crystal; symmetry; case; method; computed band gap [eV]; expt.
Na2BiInTe4; P2/m; -; DFT (r2SCAN); 0.37; -
Li4Ag4Se3S; Cm; -; M06; 2.50; -
Zn2SeTe; P-4m2; +0.5% uniaxial strain along [001]; hybrid DFT (HSE06); 1.95; unstrained ZnSe0.5Te0.5 (alloy, F-43m): band gap = 2.12 eV
HfSnS4; P3m1, no. 156; uniaxial strain ∥ [1-100]: +4.5%, transverse dimensions constant; HSE06+D3; 1.99; -